{"formula": "MoWPt4Si6", "sg": "Pm", "xc": "MACE-MPA-0 (machine-learned potential)", "average volume per atom [Å3/atom]": 15}